DFT results

At the SevenNet-l3i5 (machine-learned potential) level, Ir2ZnC2 [I4/mmm] (remark: doubtful: it relaxed to a cell whose proportions differ from the given one's by over 8%) shows an elastic stiffness coefficient c44 of 32.47 GPa, a Hill-averaged Poisson ratio of 0.426, a longitudinal sound velocity v_l (polycrystalline) of 4.160 km/s, a speed of sound (shear waves, polycrystal) of 1.497 km/s and a θ_D^el of 223.1 K.